Computed values

| crystal | space group | method | bulk modulus [GPa] |
|---|---|---|---|
| orthorhombic MgRh2In | Cmcm | SevenNet-0 (machine-learned potential) | 142 |